{"compound": "interstitial Ni in amorphous GeS2", "system": "charge +2, mean over cells' lowest sites", "method": "r²SCAN", "remark": "this method missed its lab check; a learned potential made the glass; the guest binds to a flaw of the glass in some cells", "distance between Ni and the closest atom [Å]": 2.16}